Calculated properties

[PET-OMAD-S (machine-learned potential)] TiZr2TaSi4 [Pmm2] (remark: without LO-TO splitting): highest phonon wavenumber at q = 0 (without LO–TO splitting) = 382 cm^-1
[DFT-PBE] LiCrAsCl [P3m1] (remark: without LO-TO splitting): highest phonon wavenumber at q = 0 (without LO–TO splitting) = 318 cm^-1